DFT results

ordered Sr0.5Ca0.5NbO3 (space group Fm-3m, #225) by MACE-MPA-0 (machine-learned potential) => G_Hill 71.30 GPa, VRH-averaged elastic modulus E 189.1 GPa, C11 356.4 GPa, C12 94.07 GPa, C44 46.23 GPa, Poisson's ratio (Voigt–Reuss–Hill average) 0.326
ordered Zr0.25Ti0.75O2 (space group P2/m, #10) by MACE-MPA-0 (machine-learned potential) => softest optical mode frequency at q = 0 (negative if unstable) -168.0 cm-1
titanium molybdenum nickel silicide Ti2MoNiSi4 (space group Pm, #6), +6.75% shear strain between [010] and [001] by MACE-MPA-0 (machine-learned potential) => strain energy 27.16 meV atom⁻¹, shear stress τ 9.097 GPa
Ga2PAs (space group Pmn21), +2% biaxial strain in the (001) plane by DFT-PBEsol => reciprocal of the direction-averaged inverse hole effective mass 0.125 m₀, strain energy 6.425 meV atom⁻¹, average in-plane stress (tensile positive) 2.360 GPa
lanthanum gallium nitride La4Ga2N5 (space group C2/m, #12) by PET-OMat-S (machine-learned potential) => softest optical mode frequency at q = 0 (negative if unstable) 30.99 cm-1
Al2AsSb (space group R3m), +1.5% biaxial strain in the (0001) plane by PBE+D3(BJ) => calculated minimum direct band gap 0.431 eV
AlB2N2P (space group P3m1, #156) by SCAN => electron effective mass 0.39 m₀
Mg2Co (space group P6222) by DFT (LDA) => calculated bandgap 0.00 eV
zirconium tin selenide ZrSnSe4 (space group Cmmm, #65), at 1.5 GPa by PET-OMAD-S (machine-learned potential) => average volume per atom 25.8 Å3/atom
pyrochlore Sc2Ge2O7, +1.6% biaxial strain in the (111) plane by DFT-PBEsol => average volume per atom 10.3 Å3/atom
Ca3AsBr3 (space group Pm-3m, #221), on the lattice of Ca3AsCl3 by DFT-PBEsol (remark: without LO-TO splitting) => highest-frequency Γ mode without LO–TO splitting 238 cm-1
Pd-Au compound PdAu (space group R-3m, #166), +1% biaxial strain in the (0001) plane by DFT-PBEsol => average volume per atom 15.9 Å3/atom
B2NP (space group Cm, #8), +2.4% uniaxial strain along [001] by PBE+D3(BJ) => a 5.730 Å, unit cell dimension b 2.743 Å, cell parameter along the c axis 5.075 Å, volumetric mass density 2.857 g/cm3, mean nearest-neighbour distance 1.618 Å, distance from nitrogen to the closest atom in its first coordination shell 1.513 Å
Ba2Zr2N3F3 (space group P-4m2, #115) by DFT-r2SCAN => calculated minimum direct band gap 2.126 eV
TiWMoC2 (space group R3m) by DFT (LDA) (remark: doubtful: it includes the strain energy of another functional's geometry) => E_form -0.26 eV atom⁻¹
cesium silver scandium fluoride Cs2AgScF6 (space group Fm-3m, #225), on the lattice of Cs2AgGaF6 by DFT-PBEsol (remark: without LO-TO splitting) => highest-frequency Γ mode without LO–TO splitting 533 cm-1
ordered ZrGe0.5Si0.5O4 (space group R3m, #160), at 1.5 GPa by HSE06@PBE => calculated minimum direct band gap 6.285 eV
cesium antimonide CsSb (space group P6_3/mmc, #194) by HSEsol => calculated bandgap 0.00 eV [measured: CsSb (P212121): band gap = 0.8 eV]
ordered AuGaS0.5Se1.5 (space group P3m1, #156) by RPBE+D3 (remark: doubtful: it includes the strain energy of another functional's geometry) => E_form -0.11 eV atom⁻¹
CdSeO4 (space group Cmcm, #63), on the lattice of MgSeO4 by CHGNet 0.3.0 (machine-learned potential) => softest optical mode frequency at q = 0 (negative if unstable) -75.23 cm-1
MnNiF4 (space group Cmmm) by DFT-PBE => E_form -2.06 eV atom⁻¹
ScSb3Se4Te2 (space group R3m), +2% uniaxial strain along [0001], other dimensions held by PBE+D3(BJ) => mean nearest-neighbour distance 2.855 Å, distance from scandium to the closest atom in its first coordination shell 2.671 Å, maximum first-shell bond length around scandium 2.851 Å
Pb3SSe2 (space group P-3m1, #164) by DFT-PBE => E_form -0.55 eV atom⁻¹
GeSi7C8 (space group P3m1), -0.75% uniaxial strain along [0001] by DFT-PBE => a 3.115 Å, cell parameter along the c axis 20.25 Å, volumetric mass density 3.565 g/cm3, mean nearest-neighbour distance 1.894 Å, distance from silicon to the closest atom in its first coordination shell 1.884 Å, maximum first-shell bond length around silicon 1.903 Å